DFT results

Task: estimate the WC result for AuInNi (Imma) (uniaxially strained by +1.6% along [010], zero transverse strain).
Answer: average DOS within approximately ±0.2 eV of the Fermi level 0.459 states/eV per atom, E(ε) − E(0) 1.875 meV atom⁻¹ and applied uniaxial stress (σ > 0 for tension) 2.111 GPa

Q: What does HSE03 give for As2Co2La (I4/mmm)?
A: The average DOS within approximately ±0.2 eV of the Fermi level is 0.326 states/eV per atom, the spin polarization near EF is -24.13 % and the maximum local spin moment is 1.320 Bohr magnetons.